Simulation summary

When Si on Al's site in chalcopyrite InAlAs2 (I-42d) (in the growth that favours it most) is calculated with r²SCAN+rVV10 with HSE06 band edges, the formation energy at the VBM for charge state +1 is -0.59 eV, the formation energy at the VBM for charge state 0 is 1.04 eV and the formation energy at the VBM for charge state -1 is 3.27 eV.

When a NbIrS4(013) slab (Pmn2_1) (S termination above S (out of IrS2), half a plane of S, Nb (out of Nb2S), S, IrS, NbS and S, from the bulk band edges) is calculated with r²SCAN+rVV10, the CBM depth below vacuum is 5.66 eV.

When a Li-on-Sn substitution in Bi3InSn2Se8 (C2/m) is calculated with hybrid DFT (HSE06), the (-1/+1) defect level above the top of the valence band is 0.25 eV and the (-1/+1) defect level below the bottom of the conduction band is 0.40 eV.

We ran DFT (r2SCAN) on a MgMoN2(10-10) slab (P6_3/mmc) (Mo (out of MoN2) termination above 2 N (out of MoN2) and 2 Mg) and found that its outward relaxation of surface Mo atoms relative to the slab center is -0.15 Å.